First-principles data

[r2SCAN on r2SCAN+rVV10 geometries] a-HfO2 (6.7 OH/nm²), O atom (bonded to S, and to Hf of the surface) of intact adsorbed SOCl2, coverage 0.84 per nm² (remark: one small patch, and a learned potential made the glass; at best metastable, as a reacted form is lower): O Bader charge (ground state) = -1.22 e, Bader atomic charge q(O) in the core-hole final state, hole charge counted = -0.74 e, number of electrons gained by the adsorbate on core-hole formation from Bader analysis, which overestimates the charge transfer = 0.29
[LAK on r2SCAN geometries] amorphous In-Ga-Zn oxide (In:Ga:Zn = 3:1:1), O atom (bonded to 2 In and 1 Ga; to 3 In and 1 Ga without the defect; 1.44 Å from the defect) at interstitial H (charge -1; as a hydroxyl; nearest metals Zn at 2.3 Å, In at 2.5 Å, Zn at 2.5 Å, In at 2.7 Å and In at 3.0 Å) (remark: such values missed their lab check; a learned potential made the glass; metals trap two of the electrons, and in HSE06 such forms are almost never as stable as charge +1): ¹⁷O C_Q = 2.59 MHz
[RPBE//rev-vdW-DF2] reaction Rh(EtCp)(cod)* → Rh(cod)* + (EtCp)* on Rh(100), cod: 1,5-cyclooctadiene (remark: only an estimate, as no saddle converged): apparent activation energy relative to the gas-phase reactant = 0.82 eV
[r2SCAN meta-GGA] diamond cubic Si (Fd-3m), Ga on Si's site next to a vacancy of Si, in its lowest form at each charge: relaxation volume in charge state 0 = -7.2 Å³, minimum dE_f/dε over defect orientations for biaxial tensile strain in the (001) plane, charge state 0 = 24 meV/%, maximum dE_f/dε over defect orientations for biaxial tensile strain in the (001) plane, charge state 0 = 117 meV/%, lowest slope of formation energy vs. tensile strain among defect orientations, uniaxial stress along [110], charge 0 = -13 meV/%, strain derivative of the defect formation energy for uniaxial stress along [110] (tensile strain positive), charge state 0, maximum over defect orientations = 100 meV/%
[r2SCAN meta-GGA] F_O in a-InGaZnO4, at an O site originally bonded to In at 2.06 Å, Zn at 2.16 Å, In at 2.21 Å, In at 2.24 Å (remark: a learned potential made the glass; not checked against measurements; one site in one model): Fermi level, counted upwards from the conduction band minimum, at which the ion takes two electrons and parts into a neutral O vacancy and a distant ion (charge +1) = 0.56 eV
[PBEsol on HSE06 geometries] monoclinic zirconium dioxide (P21/c, #14), Nb atom occupying a Zr lattice site paired with an Y atom occupying a Zr lattice site, charge -1, spin 1/2, about C1 symmetry, nucleus: O with 3 Zr at 2.12 to 2.29 Å and 1 Nb at 2.20 Å, 2.2 Å from the atom with the most spin (remark: the sign means little, as η is near 1): e²qQ/h for ¹⁷O = -1.21 MHz
[ωB97M-V/C-PCM//B3LYP-D4] aqueous cleavage of the Sn-O bond of Sn(OH)3-OSn(OH)2CH3 (a cluster model of a tin-oxo resist) by HF2⁻, 3 further explicit waters, etchant at 1 mol/L, a path on which the metal first binds the new group (remark: this method missed its lab check; the change with temperature is unreliable; the metal has fewer neighbors than in many solids, so may react far more easily than its film; the metal may hold too few waters; ωB97M-V's barriers on metals are below measured ones; forms with a further bridge, which can be much lower, were left out): log10 of the Eyring rate constant per bond (s⁻¹) at 80 °C and 1 M etchant = 5.5
[HSE06 ΔSCF] HfO2/SiO2 (IL)/Si(110), Hf atom (bonded to 5 O at 1.98 to 2.15 Å; 2.0 Å from the defect's centre; 0.2 Å into the amorphous SiO2 from the SiO2/HfO2 interface nearest the channel's upper face) at an O vacancy (charge 0; 1.5 Å into the amorphous HfO2 from the SiO2/HfO2 interface nearest the channel's upper face) in a stack (remark: atoms' shifts narrowly missed their lab check; one small model of the interface; without the defect, a final state kept from drawing electrons into an empty level; a final state kept from drawing electrons into an empty level; the frozen core made Hf's shifts 21% too large in test molecules): Hf 4f CLS vs. the same atom with the defect absent = -0.64 eV